DFT results

SrCa2Ga (space group P4/mmm)
functional: r²SCAN+rVV10
density of electronic states g(E) within roughly 0.2 eV on either side of the Fermi level: 0.821 states/eV per atom

HgZn3SeTe3 (space group Pmm2), +2.25% shear strain between [100] and [010]
functional: r²SCAN+D3(BJ)-ATM
strain energy per atom: 0.627 meV atom⁻¹
σ_shear: 0.317 GPa

tetragonal Mg₄RhCu (space group I422, No. 97)
functional: hybrid DFT (HSE06)
density of electronic states g(E) within roughly 0.2 eV on either side of the Fermi level: 0.188 states/eV per atom

rhombohedral SnIrF₆ (space group R-3, No. 148)
functional: SevenNet-l3i5 (machine-learned potential)
average volume per atom: 17.1 A^3/atom

cubic Hf₄BN₃ (space group Pm-3m, No. 221)
functional: optB88-vdW
density of electronic states g(E) within roughly 0.2 eV on either side of the Fermi level: 0.280 states/eV per atom

CrCo2Al (space group Fm-3m), +1% biaxial strain in the (001) plane
functional: PBEsol+DMFT
largest paramagnetic-state d-shell local moment at long times: 2.288 Bohr magnetons
largest unscreened (instantaneous) d-shell local moment: 2.873 Bohr magnetons

marcasite-type ruthenium dinitride, P = 9 GPa
functional: DFT-PBEsol
remark: without LO-TO splitting
top zone-centre optical mode: 1040 cm-1

hexagonal Ti₃Co₂Ga₃ (space group P-62m, No. 189)
functional: DFT-PBEsol
density of electronic states g(E) within roughly 0.2 eV on either side of the Fermi level: 0.514 states/eV per atom
Voigt–Reuss–Hill shear modulus: 80.00 GPa
isotropic Young's modulus in the Voigt–Reuss–Hill (VRH) scheme: 204.3 GPa
C11: 260.3 GPa
C12: 107.9 GPa
C13: 106.6 GPa